- La2Co2In [Cmmm], double counting: fixed, bands: r2scan, kelvin: 600: r²SCAN+DMFT at 600 K with a fixed double counting, paramagnetic paramagnet's gap by DMFT 0.0 eV, mass enhancement by DMFT 1.40, electronic heat capacity coefficient γ by DMFT, per formula unit 15.0 mJ/(mol K²), paramagnet's largest lasting local moment along one axis by DMFT 0.35 μB, largest instantaneous local moment along one axis by DMFT 1.47 μB
- CoTeO4 [P21/c]: r²SCAN+U formation energy -1.26 eV/atom
- B26P3 [P-1]: HSE06 theoretical band gap 2.19 eV
- Ag2Bi3Te6 [R-3m], nonmagnetic calculation: r²SCAN+rVV10 volume 30.5 Å³/atom
- LiZn3Sb5 [P-43m]: r²SCAN+D4 density 5.49 g/cm³, energy above competing phases 148 meV/atom, states at Fermi level 0.16 per eV per atom
- Mn6Ru2C [I4/mmm]: r2SCAN bulk modulus 142 GPa
- α-boron: HSE06 theoretical least direct gap 2.50 eV [experiment: B (amorphous): smallest direct gap = 2.08 eV (298 K, onset of direct absorption, tentative assignment, 0.37 um film, optical absorption)]
- Zr2Ir3Pt3 [P63/mmc]: r2SCAN volume 15.8 Å³/atom
- SrSn3 [P-3m1], nonmagnetic calculation: r²SCAN+rVV10 volume 33.7 Å³/atom
- Mg2Sc2Te5 [C2/m]: r²SCAN+rVV10 density 5.05 g/cm³, energy above competing phases 44 meV/atom, cohesive energy 3.95 eV/atom
- Zr7C2 [P-3m1]: r2SCAN formation energy -0.47 eV/atom
- vanadium sesquioxide [C2/c], element: V: PBEsol+U+V mean U by linear response 6.06 eV, mean V to the ligands by linear response 1.10 eV, d share of the valence-band top by PBEsol+U+V 51 %